With r2SCAN meta-GGA, we obtain for barium samarium vanadium oxide (Ba3SmV2O8) [Amm2] (remark: 4f levels left out) a calculated lowest unoccupied minus highest occupied band energy on the Brillouin-zone sampling grid (can exceed the band gap, 0 if smaller than 0.1 eV) of 0.43 eV. Calculations on Ta3Fe5B2 [P4/mbm] with GGA-PBE yield a calculated lowest unoccupied minus highest occupied band energy on the Brillouin-zone sampling grid (can exceed the band gap, 0 if smaller than 0.1 eV) of 0.00 eV. Calculations on VSrGe2O7 [Cmcm] with PBE+U yield a calculated lowest unoccupied minus highest occupied band energy on the Brillouin-zone sampling grid (can exceed the band gap, 0 if smaller than 0.1 eV) of 2.28 eV. Calculations on PrV4Ir4Al4 intermetallic [I4/mmm] with GGA-PBE (remark: 4f levels left out) yield a calculated lowest unoccupied minus highest occupied band energy on the Brillouin-zone sampling grid (can exceed the band gap, 0 if smaller than 0.1 eV) of 0.00 eV. With PBE+U, we obtain for yttrium bismuth chromium oxide (YBi3Cr4O14) [R-3m] a calculated lowest unoccupied minus highest occupied band energy on the Brillouin-zone sampling grid (can exceed the band gap, 0 if smaller than 0.1 eV) of 0.00 eV. Calculations on DyMn6Sn4Ge2 [P6/mmm] with GGA-PBE (remark: 4f levels left out) yield a calculated lowest unoccupied minus highest occupied band energy on the Brillouin-zone sampling grid (can exceed the band gap, 0 if smaller than 0.1 eV) of 0.00 eV. With PBE+U, we obtain for MgGd2Pd2 intermetallic [P4/mbm] a calculated lowest unoccupied minus highest occupied band energy on the Brillouin-zone sampling grid (can exceed the band gap, 0 if smaller than 0.1 eV) of 0.00 eV. With PBE+U, we obtain for magnesium nickel oxide (MgNi4O5) [P4/mmm] a calculated lowest unoccupied minus highest occupied band energy on the Brillouin-zone sampling grid (can exceed the band gap, 0 if smaller than 0.1 eV) of 2.56 eV. With PBE+U, we obtain for CsK3Mn2F12 [P-4m2] a calculated lowest unoccupied minus highest occupied band energy on the Brillouin-zone sampling grid (can exceed the band gap, 0 if smaller than 0.1 eV) of 3.37 eV. With PBE+U, we obtain for ScV4Cu3O12 [C2/m] a calculated lowest unoccupied minus highest occupied band energy on the Brillouin-zone sampling grid (can exceed the band gap, 0 if smaller than 0.1 eV) of 0.00 eV. Calculations on K2MnF5 [C2/m] with PBE+U yield a calculated lowest unoccupied minus highest occupied band energy on the Brillouin-zone sampling grid (can exceed the band gap, 0 if smaller than 0.1 eV) of 0.86 eV. With GGA-PBE, we obtain for indium manganese carbide (In2Mn5C3) [R-3m] a calculated lowest unoccupied minus highest occupied band energy on the Brillouin-zone sampling grid (can exceed the band gap, 0 if smaller than 0.1 eV) of 0.00 eV. Calculations on SmLaFe2Sn4 intermetallic [Cmcm] with GGA-PBE (remark: 4f levels left out) yield a calculated lowest unoccupied minus highest occupied band energy on the Brillouin-zone sampling grid (can exceed the band gap, 0 if smaller than 0.1 eV) of 0.00 eV. Calculations on lanthanum nickel germanide (La2Ni3Ge5) [Ibam] with GGA-PBE yield a calculated lowest unoccupied minus highest occupied band energy on the Brillouin-zone sampling grid (can exceed the band gap, 0 if smaller than 0.1 eV) of 0.00 eV. With GGA-PBE, we obtain for holmium iron silicide (HoFe10Si2) [Immm] (remark: 4f levels left out) a calculated lowest unoccupied minus highest occupied band energy on the Brillouin-zone sampling grid (can exceed the band gap, 0 if smaller than 0.1 eV) of 0.00 eV. With GGA-PBE, we obtain for Tb2V6MnAu intermetallic [P4mm] (remark: 4f levels left out) a calculated lowest unoccupied minus highest occupied band energy on the Brillouin-zone sampling grid (can exceed the band gap, 0 if smaller than 0.1 eV) of 0.00 eV. With GGA-PBE, we obtain for nickel indium silicide (Ni6InSi6) [P6/mmm] a calculated lowest unoccupied minus highest occupied band energy on the Brillouin-zone sampling grid (can exceed the band gap, 0 if smaller than 0.1 eV) of 0.00 eV. Calculations on tantalum vanadium silicide (Ta3V7Si6) [P-62m] with GGA-PBE yield a calculated lowest unoccupied minus highest occupied band energy on the Brillouin-zone sampling grid (can exceed the band gap, 0 if smaller than 0.1 eV) of 0.00 eV. With PBE+U, we obtain for SeVO4F [C2/c] a calculated lowest unoccupied minus highest occupied band energy on the Brillouin-zone sampling grid (can exceed the band gap, 0 if smaller than 0.1 eV) of 1.97 eV. With PBE+U, we obtain for barium cobalt platinum oxide (Ba3CoPtO6) [C2/c] a calculated lowest unoccupied minus highest occupied band energy on the Brillouin-zone sampling grid (can exceed the band gap, 0 if smaller than 0.1 eV) of 2.27 eV. With GGA-PBE, we obtain for NdNiGa intermetallic [Pnma] (remark: 4f levels left out) a calculated lowest unoccupied minus highest occupied band energy on the Brillouin-zone sampling grid (can exceed the band gap, 0 if smaller than 0.1 eV) of 0.00 eV. With GGA-PBE, we obtain for Ho2Co3Ga9 [Cmcm] (remark: 4f levels left out) a calculated lowest unoccupied minus highest occupied band energy on the Brillouin-zone sampling grid (can exceed the band gap, 0 if smaller than 0.1 eV) of 0.00 eV. With r2SCAN meta-GGA, we obtain for Ba2LuNi3O7 [Pmmm] a calculated lowest unoccupied minus highest occupied band energy on the Brillouin-zone sampling grid (can exceed the band gap, 0 if smaller than 0.1 eV) of 0.00 eV. Calculations on CdGeCrO4 [Pnma] with r2SCAN meta-GGA yield a calculated lowest unoccupied minus highest occupied band energy on the Brillouin-zone sampling grid (can exceed the band gap, 0 if smaller than 0.1 eV) of 0.13 eV. With r2SCAN meta-GGA, we obtain for Fe2Ge2O7 [C2/m] a calculated lowest unoccupied minus highest occupied band energy on the Brillouin-zone sampling grid (can exceed the band gap, 0 if smaller than 0.1 eV) of 1.83 eV. Calculations on gadolinium platinum phosphide (GdPt2P2) [P4/nmm] with PBE+U yield a calculated lowest unoccupied minus highest occupied band energy on the Brillouin-zone sampling grid (can exceed the band gap, 0 if smaller than 0.1 eV) of 0.00 eV. With r2SCAN meta-GGA, we obtain for cesium rubidium cobalt fluoride (Cs2RbCoF5) [P4/mbm] a calculated lowest unoccupied minus highest occupied band energy on the Brillouin-zone sampling grid (can exceed the band gap, 0 if smaller than 0.1 eV) of 1.99 eV. Calculations on gadolinium gold aluminum silicide (Gd2AuAl6Si4) [R-3m] with PBE+U yield a calculated lowest unoccupied minus highest occupied band energy on the Brillouin-zone sampling grid (can exceed the band gap, 0 if smaller than 0.1 eV) of 0.00 eV. Calculations on MnLiSiO4 [P212121] with r2SCAN meta-GGA yield a calculated lowest unoccupied minus highest occupied band energy on the Brillouin-zone sampling grid (can exceed the band gap, 0 if smaller than 0.1 eV) of 0.73 eV. With PBE+U, we obtain for strontium vanadium bismuth oxide (SrV2Bi2O7) [R32] a calculated lowest unoccupied minus highest occupied band energy on the Brillouin-zone sampling grid (can exceed the band gap, 0 if smaller than 0.1 eV) of 1.62 eV. Calculations on Sr4V2BiO9 [Cm] with r2SCAN meta-GGA yield a calculated lowest unoccupied minus highest occupied band energy on the Brillouin-zone sampling grid (can exceed the band gap, 0 if smaller than 0.1 eV) of 0.00 eV. Calculations on Gd2Cu2Pb intermetallic [P4/mbm] with PBE+U yield a calculated lowest unoccupied minus highest occupied band energy on the Brillouin-zone sampling grid (can exceed the band gap, 0 if smaller than 0.1 eV) of 0.00 eV.